Computed values

[r2SCAN+U+rVV10] Cl4 Mn1 Rb2(110) surface (space group I4/mmm, No. 139), terminated by a half-occupied layer of Cl over Rb2MnCl2: moment within spheres of topmost atoms (Mn) = 4.36 μB
[r2SCAN+U] lanthanum orthoferrite (LaFeO3), (001) facet, terminated by 2 O over O: moment within spheres of topmost atoms (Fe) = 3.78 μB
[r2SCAN+rVV10] Bi2 Ca1 Mn1(001) surface (space group P4/nmm, No. 129), terminated by a half-occupied layer of Bi over Ca: moment within spheres of topmost atoms (Mn) = 4.17 μB
[r²SCAN] Mn2CoAl3 (space group P4/mmm), (100) surface, ending in half a plane of Mn2Co over 3 Al: moment within spheres of topmost atoms (Mn) = 3.95 μB, moment within spheres of topmost atoms (Co) = 1.58 μB